Simulation summary

With DFT-HSE06, we obtain for the Sn–S complex (SnSi–SO) in alpha-quartz silicon(IV) oxide (spin state with total moment 0 μB for defect charge +2 and 1 μB for defect charge +1, metastable form of the defect at charge +2) (remark: it has rearranged away from the named sites; one charge is never the lowest (negative U); one vibration describes it poorly; such values missed their lab check) an effective phonon energy (charge +2, along the +2/+1 configuration coordinate) of 27 meV, a Huang Rhys factor (charge +1, from the geometry of charge +2) of 170, an effective phonon energy (charge +1, along the +2/+1 configuration coordinate) of 19 meV and an emission width at 0 K (electron capture at charge +2) of 0.50 eV. With DD-r2SCAN, we obtain for a Mn atom occupying a Sn lattice site (MnSn) in rutile tin(IV) oxide (#136) (total magnetic moment 4 μB for q = +1 and 3 μB for q = 0) (remark: such values missed their lab check) an effective phonon energy (charge +1, along the +1/0 configuration coordinate) of 29 meV, a relaxation energy (charge 0, from the geometry of charge +1) of 1.24 eV, a Huang Rhys factor (charge 0, from the geometry of charge +1) of 33, an effective phonon energy (charge 0, along the +1/0 configuration coordinate) of 32 meV and an emission width at 0 K (electron capture at charge +1) of 0.53 eV.